Simulation summary

We ran DFT (LDA) on GeP2Te4 [I-4m2, tetragonal] (at 4 GPa) and found that its unit-cell edge length a is 5.501 Å, its c is 10.91 Å, its ρ is 6.485 g cm⁻³, its average nearest-neighbour interatomic distance is 2.719 Å and its avg. NN distance at the P site (6 neighbors) is 2.740 Å.